First-principles data

## Mg8NiPd5Cu2 in P2/m
MACE-MPA-0 (machine-learned potential) results
bulk elastic modulus: 80 GPa

## Hg6S5Se in Cm
Stillinger-Weber (force field) results
atomic volume: 26 Å3/atom

## orthorhombic ScGa5N6 in Pmm2
vdW-DF3-opt2 results
computed bandgap: 1.9 eV

## monoclinic Ga4In4Te7I in Cm, two solute atoms near each other
MS0 results
computed occupied-unoccupied gap: 0.000 eV

## trigonal Hg2BeTe3 in P3m1, neutral Hg vacancy (site 1 of 4), supercell of 36 atoms
DFT-r2SCAN results
remark: doubtful: the moment doesn't fit the electron count, so bands are partly filled on this k-mesh
net magnetic moment of the simulation cell (spin only): 0.513 μB
maximum spin magnetic moment on a single atom: 0.048 μB

## Zr2AuAl2 in P4/mbm, (100) surface, 13.1 Å film
DFT-r2SCAN results
surface formation energy: 1.9 J m-2

## In4AlN2As3 in R3m, (11-20) surface, 5.9 Å film
DFT-PBEsol results
VBM depth below vacuum: 5.0 eV

## tetragonal FeCd4OSe4 in I-4, (100) surface, thickness t = 4.5 Å
LDA+SOC results
electron work function: 5.4 eV

## Y2SnC in P63/mmc, (10-10) surface, 12.4 Å film
DFT-r2SCAN results
surface formation energy: 1.4 J m-2

## tetragonal TaHfVC3 in I4mm, (100) surface, thickness t = 7.8 Å
r²SCAN+rVV10 results
density of electronic states g(E) within roughly 0.2 eV on either side of the Fermi level: 0.382 states/eV per atom

## Fe2Co5Ni3 in P3m1
MACE-MPA-0 (machine-learned potential) results
bulk elastic modulus: 169 GPa

## PdCuSn4 in Fmmm, neutral Cu-on-Sn antisite, 24-atom cell, from the pure elements
DFT-PBEsol results
remark: doubtful
formation energy: 0.5 eV

## CaZn4Al2 in I4/mmm, (101) surface, 12.3 Å film
DFT-r2SCAN results
remark: doubtful
density of electronic states g(E) within roughly 0.2 eV on either side of the Fermi level: 0.414 states/eV per atom

## orthorhombic AgPdSc in Cmcm
DFT-PBEsol results
min. optical phonon freq. at Γ (imag. as negative): 60.28 cm⁻¹

## monoclinic PbRuYSi in P21/m
PET-OMat-S (machine-learned potential) results
atomic volume: 21 Å3/atom

## cubic RuV2Ta in F-43m
DFT-PBEsol results
density of electronic states g(E) within roughly 0.2 eV on either side of the Fermi level: 0.627 states/eV per atom
average electron speed at the Fermi level: 4.462 10⁵ m/s
arithmetic mean of the Voigt and Reuss shear moduli: 92.87 GPa
VRH-averaged elastic modulus E: 247.0 GPa
second-order elastic constant C11: 415.8 GPa
second-order elastic constant C12: 155.1 GPa

## monoclinic Bi2PdCs2 in C2/c
DFT-PBEsol results
computed width of the largest electronic gap close to EF: 0.533 eV
computed occupied-unoccupied gap: 0.533 eV

## tetragonal Al2NiO4 in I41/amd, Mn-on-Ni substitution, 1 of 4 replaced
DFT-r2SCAN results
remark: doubtful: it includes the strain energy of another functional's geometry
ΔE_sub: -1.4 eV

## Zr4TaN4 in I4/m
DFT-HSE06 results
density of electronic states g(E) within roughly 0.4 eV on either side of the Fermi level: 0.243 states/eV per atom

## tetragonal CuDyOSe in P4/nmm
CHGNet 0.3.0 (machine-learned potential) results
remark: not the ground state
atomic volume: 17 Å3/atom

## triclinic Al7Ag4 in P1, neutral Al on the Ag site (site 3 of 4), 33-site supercell, μ_Al at the Al-rich limit
PET-OMat-S (machine-learned potential) results
formation energy: 0.2 eV

## tetragonal GaBa4 in I4/m, neutral H at an interstitial site, supercell of 25 atoms
DFT-PBEsol results
density of electronic states g(E) within roughly 0.4 eV on either side of the Fermi level: 1.010 states/eV per atom

## orthorhombic Ga4CoCa in Pmma, (001) surface, thickness t = 13.5 Å
SevenNet-l3i5 (machine-learned potential) results
surface formation energy: 0.5 J m-2

## Sn2SbSe4 in Fdd2
DFT-r2SCAN results
heat of formation: -0.3 eV/atom